[r²SCAN+rVV10] previously adsorbate-free (001) face of monoclinic-phase WO3 in which 1.8 oxygen atoms per nm² have been exchanged for sulfur, 1.08 nm² surface cell (remark: from a provisional projection): initial-state average ICOHP of the back bonds to O left unbroken, for surface W that gains 1 added S neighbours = -5.45 eV, mean ICOHP of the intact W–O back bonds after modification, for surface W bonded to 1 added S = -5.48 eV
[r²SCAN+rVV10] SrTiO3(001) (tetragonal, TiO2-terminated), starting from the bare surface, with 0.8 O per square nanometre exchanged for 2 F apiece, 1.21 nm² surface cell (remark: from a provisional projection): initial-state average ICOHP of the back bonds to O left unbroken, for surface Ti that gains 1 added F neighbours = -4.63 eV, mean ICOHP of the intact Ti–O back bonds after modification, for surface Ti bonded to 1 added F = -5.57 eV